DFT results

r2SCAN+rVV10 run on defect chalcopyrite In2CdTe4 finished: magnetic moment per atom = 0.00 Bohr magnetons per atom
DFT-PBEsol run on orthorhombic intermetallic Li6Sr5 (Cmmm) finished: magnetic moment per atom = 0.00 Bohr magnetons per atom
r2SCANh run on tetragonal Ca2ZrO4 (calcium zirconium oxide) (P4_122) finished: magnetic moment per atom = 0.00 Bohr magnetons per atom
DFT-r2SCAN run on antifluorite Be2C finished: magnetic moment per atom = 0.00 Bohr magnetons per atom
r2SCAN+U run on orthorhombic LiNi2O4 (lithium nickel oxide) (Imma) finished: magnetic moment per atom = 0.14 Bohr magnetons per atom
r2SCAN+rVV10 run on orthorhombic Ba2ZnS3 (barium zinc sulfide) (Pnma) finished: magnetic moment per atom = 0.00 Bohr magnetons per atom
DFT-r2SCAN run on monoclinic La2Ca3Sb3O14 (C2/m) (remark: the magnetic order is undecided) finished: magnetic moment per atom = 0.05 Bohr magnetons per atom
DFT-HSE06 run on ScGaN2 (Pmc21) finished: magnetic moment per atom = 0.00 Bohr magnetons per atom
DFT-r2SCAN run on cubic Ga3AlP4 (gallium aluminum phosphide) (P-43m) finished: magnetic moment per atom = 0.00 Bohr magnetons per atom
DFT-r2SCAN run on hexagonal intermetallic CaNi2Al (P6_3/mmc) finished: magnetic moment per atom = 0.00 Bohr magnetons per atom
DFT-r2SCAN run on tetragonal SrLaSi4 (strontium lanthanum silicide) (I-4m2) finished: magnetic moment per atom = 0.00 Bohr magnetons per atom
DFT-PBEsol run on monoclinic Li11TiP5 (lithium titanium phosphide) (Cm) finished: magnetic moment per atom = 0.00 Bohr magnetons per atom
DFT-r2SCAN run on monoclinic Be2Ge2Sb3P (C2) finished: magnetic moment per atom = 0.00 Bohr magnetons per atom
OFR2 run on hexagonal Co2CuGe2 (cobalt copper germanide) (P-6m2) (remark: the magnetic order is undecided) finished: magnetic moment per atom = 0.00 Bohr magnetons per atom
DFT-r2SCAN run on orthorhombic intermetallic Nb5Rh (Cmmm) finished: magnetic moment per atom = 0.00 Bohr magnetons per atom
optB86b-vdW run on B33 PtZr finished: magnetic moment per atom = 0.00 Bohr magnetons per atom
DFT-HSE06 run on monoclinic GaAlCl4 (gallium aluminum chloride) (P2_1/c) finished: magnetic moment per atom = 0.00 Bohr magnetons per atom
DFT-r2SCAN run on tetragonal Cd5In2Te8 (cadmium indium telluride) (I-4m2) finished: magnetic moment per atom = 0.00 Bohr magnetons per atom
DFT-r2SCAN run on rhombohedral intermetallic HfZr2Co9 (R-3m) finished: magnetic moment per atom = 0.92 Bohr magnetons per atom
optB86b-vdW run on orthorhombic intermetallic TaGa2 (Cmcm) finished: magnetic moment per atom = 0.00 Bohr magnetons per atom
r2SCAN+rVV10 run on monoclinic CdCu2PbTe3S (Cm) finished: magnetic moment per atom = 0.00 Bohr magnetons per atom
r2SCANh run on tetragonal Zn2SiS4 (I-4) finished: magnetic moment per atom = 0.00 Bohr magnetons per atom
DFT-r2SCAN run on monoclinic InWO4 (indium tungsten oxide) (P2/c) (remark: the magnetic order is undecided) finished: magnetic moment per atom = 0.00 Bohr magnetons per atom
DFT-HSE06 run on tetragonal Cd4BeTe5 (cadmium beryllium telluride) (I-4) finished: magnetic moment per atom = 0.00 Bohr magnetons per atom